oxygen vacancy in amorphous indium–gallium–zinc oxide (In:Ga:Zn atomic ratio 1:4:1), mean over 3 sites with 1 In + 1 Ga + 1 Zn around the O site, Fermi level at the conduction band minimum, against ½O2
functional: HSE06
remark: a learned potential made the glass; not checked against measurements; some of its traps are shallow in r2SCAN, and may ionise in a larger cell
energy required to form the defect in charge state 0: 3.28 eV

N occupying the oxygen site in amorphous 3:1:1 In-Ga-Zn oxide, EF at CBM, vs. ½N₂ and ½O₂, original O-site coordination: 1 Ga (2.00 Å) + 3 In (2.19, 2.32, 2.34 Å)
functional: HSE06 (relaxed in HSE06)
remark: a learned potential made the glass; not checked against measurements, and a related check on crystals missed; one site in one model
energy required to form the defect in charge state +1: 5.71 eV
energy required to form the defect in charge state 0: 5.02 eV
energy required to form the defect in charge state -1: 4.09 eV